Calculated properties

| Crystal | Symmetry | Case | Theory | Remark | Result |
|---|---|---|---|---|---|
| ilmenite NiTiO3 | R-3 | Re(Ti), 1 in 8 | r2SCAN | not the ground state; doubtful: the run may have ended in a false, metastable or unconverged electronic or spin state | total magnetic moment per cell 15 μB |
| Na3Ag3Mn3Te5S | P31m | middle pair | r2SCAN | not the ground state | total magnetic moment per cell 30 μB; maximum site-projected spin moment 4.471 μB; binding energy Eb of the defect pair (negative for attraction) -0.066 eV |